With AM05, we obtain for Hf3Si [Pm-3m] (on the lattice of Ti3Si) an electronic density of states near the Fermi level (within about 0.2 eV) of 0.830 states/eV per atom and a mean Fermi velocity ⟨vF⟩ of 4.603 10⁵ m/s. Calculations on Zr2Zn3Ge [Pmm2] with WC yield an electronic density of states near the Fermi level (within about 0.2 eV) of 0.423 states/eV per atom.